First-principles data

r2SCAN predicts that La3Mg3IrAu2 (space group P-62m, No. 189) has an interband ε2 (0.5 eV) of 80, an interband ε2 (0.75 eV) of 59, an interband ε2 (1 eV) of 24, an interband ε2 (1.25 eV) of 17, an interband ε2 (1.5 eV) of 19 and an interband ε2 (2 eV) of 15.